{"compound": "V5Mn6Ga", "space_group": "C2/m", "method": "DFT (r2SCAN)", "remark": "doubtful", "density of electronic states g(E) within roughly 0.4 eV on either side of the Fermi level [states/eV per atom]": 0.521, "spin polarization ratio near the Fermi energy [%]": 8.27, "maximum local spin moment [μ_B]": 2.871}
{"compound": "rhombohedral BaCu2Si", "space_group": "R-3m", "system": "v(Si)[0], 32-atom cell", "method": "hybrid DFT (HSE06)", "density of electronic states g(E) within roughly 0.4 eV on either side of the Fermi level [states/eV per atom]": 0.367}
{"compound": "BaRuO3", "space_group": "P63mc", "system": "Fe substituting for Ru, 25% Fe", "method": "DFT (PBEsol)", "remark": "doubtful: the cells may be in different spin or electronic states, so their differences needn't come from the stated change", "density of electronic states g(E) within roughly 0.4 eV on either side of the Fermi level [states/eV per atom]": 0.509}
{"compound": "monoclinic Ti8Nb2CrSb5", "space_group": "C2", "system": "Sn(Sb) (next to 2 Nb and 8 Ti), 1 in 10", "method": "hybrid DFT (HSE06)", "density of electronic states g(E) within roughly 0.4 eV on either side of the Fermi level [states/eV per atom]": 0.582}
{"compound": "tetragonal MnFeRh4Al2", "space_group": "P4/mmm", "method": "DFT (PBEsol)", "density of electronic states g(E) within roughly 0.4 eV on either side of the Fermi level [states/eV per atom]": 0.535, "spin polarization ratio near the Fermi energy [%]": -21.01, "maximum local spin moment [μ_B]": 3.628}
{"compound": "tetragonal MgPt5Ga", "space_group": "P4/mmm", "method": "AM05", "density of electronic states g(E) within roughly 0.4 eV on either side of the Fermi level [states/eV per atom]": 0.776}
{"compound": "tetragonal LaRhPdSi2", "space_group": "I-4m2", "system": "Si(i)[0], 25-atom cell", "method": "hybrid DFT (HSE06)", "density of electronic states g(E) within roughly 0.4 eV on either side of the Fermi level [states/eV per atom]": 0.383}
{"compound": "tetragonal TaIr", "space_group": "I4_1/amd", "method": "DFT (r2SCAN)", "density of electronic states g(E) within roughly 0.4 eV on either side of the Fermi level [states/eV per atom]": 0.520}
{"compound": "tetragonal Fe3Pt4Cu", "space_group": "P4/mmm", "system": "Mn(Fe) (site 2 of 2), 16.7% Mn", "method": "DFT (LDA)", "density of electronic states g(E) within roughly 0.4 eV on either side of the Fermi level [states/eV per atom]": 0.953, "spin polarization ratio near the Fermi energy [%]": -4.47, "total magnetization of the cell [μ_B]": 18.19, "maximum local spin moment [μ_B]": 2.702}
{"compound": "orthorhombic Re3MoO12", "space_group": "Pmmm", "system": "Ta(Re) (site 1 of 2), 1 in 6", "method": "SCAN", "density of electronic states g(E) within roughly 0.4 eV on either side of the Fermi level [states/eV per atom]": 0.163}
{"compound": "rhombohedral Y3Zn2Al7", "space_group": "R-3m", "system": "v(Y)[0] (20-fold site), 48-atom cell", "method": "r2SCAN+SOC", "density of electronic states g(E) within roughly 0.4 eV on either side of the Fermi level [states/eV per atom]": 0.300}
{"compound": "cubic Lu4Se3S", "space_group": "Pm-3m", "system": "v(Lu)[0] (next to 6 Se), 32-atom cell", "method": "r2SCAN+D4", "density of electronic states g(E) within roughly 0.4 eV on either side of the Fermi level [states/eV per atom]": 0.408}
{"compound": "Ca3Ga5", "space_group": "P21/m", "system": "Zn substituting for Ga (site 1 of 3), 1 in 20", "method": "N12", "density of electronic states g(E) within roughly 0.4 eV on either side of the Fermi level [states/eV per atom]": 0.384}
{"compound": "hexagonal La3AuAl3Si2", "space_group": "P-62m", "method": "rMGGAC", "density of electronic states g(E) within roughly 0.4 eV on either side of the Fermi level [states/eV per atom]": 0.416}
{"compound": "WTi2C2Si", "space_group": "P3m1", "system": "Mn substituting for Ti (site 3 of 4), 1 in 16", "method": "DFT (r2SCAN)", "remark": "doubtful: the cells may differ in a second way, such as a distortion that only some of them made, so their differences needn't come from the stated change", "density of electronic states g(E) within roughly 0.4 eV on either side of the Fermi level [states/eV per atom]": 0.388}
{"compound": "hexagonal BaMgCu2", "space_group": "P6_3/mmc", "system": "Ag(Cu), 1 in 16", "method": "hybrid DFT (HSE06)", "density of electronic states g(E) within roughly 0.4 eV on either side of the Fermi level [states/eV per atom]": 0.446}